First-principles data

DFT (r2SCAN) run on ZrHfS3O [No. 38] finished: mean density of states in a window of roughly ±0.2 eV centred on E_F = 0.025 states/eV per atom
PW91 run on TaNbW2 [F-43m], at 6 GPa finished: mean density of states in a window of roughly ±0.2 eV centred on E_F = 0.663 states/eV per atom, mean magnitude of the group velocity on the Fermi surface = 7.117 10⁵ m/s
DFT-PBEsol run on face-centered cubic Sb finished: mean density of states in a window of roughly ±0.2 eV centred on E_F = 0.690 states/eV per atom, mean magnitude of the group velocity on the Fermi surface = 14.01 10⁵ m/s
DFT (r2SCAN) run on FeBiO3 [No. 161], no spin finished: mean density of states in a window of roughly ±0.2 eV centred on E_F = 0.839 states/eV per atom
DFT (LDA) run on CsCl-type MnV (remark: doubtful) finished: mean density of states in a window of roughly ±0.2 eV centred on E_F = 0.355 states/eV per atom
DFT-PBEsol run on FeCo [No. 65], +1.5% uniaxial strain along [001] finished: mean density of states in a window of roughly ±0.2 eV centred on E_F = 0.890 states/eV per atom, mean magnitude of the group velocity on the Fermi surface = 3.579 10⁵ m/s, spin polarization near the Fermi level = -60.65 %, largest on-site spin moment = 2.560 Bohr magnetons, total energy per atom referenced to zero strain = 1.869 meV atom⁻¹, uniaxial tensile stress (negative in compression) = 4.026 GPa; vs lab value: unstrained FeCo (Pm-3m): ordered moment 2.9 μB (for Fe)
DFT-PBEsol run on InCu2Au2Sb [No. 107] finished: mean density of states in a window of roughly ±0.2 eV centred on E_F = 0.304 states/eV per atom, intraband plasma frequency ω_p (isotropic average) = 6.524 eV, intraband plasma frequency ω_p (E ∥ ab) = 7.503 eV, Drude plasma energy ħω_p along the c axis = 3.886 eV, direction-averaged ρλ = 11.92 10⁻¹⁶ Ω m², ρ_0λ within the basal plane = 9.284 10⁻¹⁶ Ω m²
DFT-PBEsol run on Cu2CaGe2 [No. 139] finished: mean density of states in a window of roughly ±0.2 eV centred on E_F = 0.304 states/eV per atom, intraband plasma frequency ω_p (isotropic average) = 6.006 eV, intraband plasma frequency ω_p (E ∥ ab) = 5.405 eV, Drude plasma energy ħω_p along the c axis = 7.056 eV, direction-averaged ρλ = 12.34 10⁻¹⁶ Ω m², ρ_0λ within the basal plane = 14.71 10⁻¹⁶ Ω m²
WC run on NbTa2Ge3 [No. 164] finished: mean density of states in a window of roughly ±0.2 eV centred on E_F = 0.661 states/eV per atom
DFT-PBE run on SnSc2La2Si [No. 107] finished: mean density of states in a window of roughly ±0.2 eV centred on E_F = 1.351 states/eV per atom
DFT-PBEsol run on RuSrO3 [No. 140], +1% biaxial strain in the (001) plane finished: mean density of states in a window of roughly ±0.2 eV centred on E_F = 0.587 states/eV per atom, spin polarization near the Fermi level = -18.46 %, largest on-site spin moment = 0.815 Bohr magnetons, total energy per atom referenced to zero strain = 2.266 meV atom⁻¹, avg. in-plane stress (+ = tension) = 2.851 GPa; vs lab value: unstrained RuSrO3 (perovskite, Pnma): ordered moment 1.4 μB (for Ru, neutron diffraction)
DFT (LDA) run on WMo [Cmm2] finished: mean density of states in a window of roughly ±0.2 eV centred on E_F = 0.532 states/eV per atom
revTPSS run on InHfBaSi2 [No. 65] finished: mean density of states in a window of roughly ±0.2 eV centred on E_F = 0.401 states/eV per atom
PBE+D3(BJ) run on TiPtS2Se2 [P-3m1], on the lattice of SnPtS2Se2 (remark: doubtful) finished: mean density of states in a window of roughly ±0.2 eV centred on E_F = 0.215 states/eV per atom
DFT-PBE run on WNb3HfC5 [No. 160] finished: mean density of states in a window of roughly ±0.2 eV centred on E_F = 0.306 states/eV per atom
PBE+D3(BJ) run on InCuNCl [No. 160] (remark: doubtful) finished: mean density of states in a window of roughly ±0.2 eV centred on E_F = 0.099 states/eV per atom
DFT (r2SCAN) run on SnVS4, two-dimensional structure finished: mean density of states in a window of roughly ±0.2 eV centred on E_F = 0.345 states/eV per atom, spin polarization near the Fermi level = 80.83 %, largest on-site spin moment = 1.008 Bohr magnetons
DFT-PBE run on MnCo2Ni [Pmma], +1% uniaxial strain along [010] finished: mean density of states in a window of roughly ±0.2 eV centred on E_F = 1.593 states/eV per atom, spin polarization near the Fermi level = 4.46 %, largest on-site spin moment = 2.546 Bohr magnetons, total energy per atom referenced to zero strain = 0.362 meV atom⁻¹, uniaxial tensile stress (negative in compression) = 1.425 GPa
DFT-PBE run on NbTiO4 [No. 115], at 8 GPa finished: mean density of states in a window of roughly ±0.2 eV centred on E_F = 0.696 states/eV per atom, spin polarization near the Fermi level = 89.53 %, largest on-site spin moment = 0.475 Bohr magnetons
DFT-PBE run on SnInK [No. 216] (remark: doubtful) finished: mean density of states in a window of roughly ±0.2 eV centred on E_F = 0.054 states/eV per atom
DFT (LDA) run on RuPtNi6 [Pmm2] finished: mean density of states in a window of roughly ±0.2 eV centred on E_F = 1.893 states/eV per atom, spin polarization near the Fermi level = -8.79 %, largest on-site spin moment = 0.569 Bohr magnetons
vdW-DF run on Ti2NiRu [No. 123], at 6 GPa finished: mean density of states in a window of roughly ±0.2 eV centred on E_F = 1.014 states/eV per atom
WC run on SnTaBa2O6 [No. 123], +3.6% biaxial strain in the (001) plane, other dimensions held finished: mean density of states in a window of roughly ±0.2 eV centred on E_F = 0.095 states/eV per atom
GFN1-xTB (tight binding) run on Mo2NbS3Se3, two-dimensional structure, +2% biaxial strain in its plane finished: mean density of states in a window of roughly ±0.2 eV centred on E_F = 0.723 states/eV per atom, total energy per atom referenced to zero strain = 6.561 meV atom⁻¹, average in-plane stress (tensile positive) = 1.652 N/m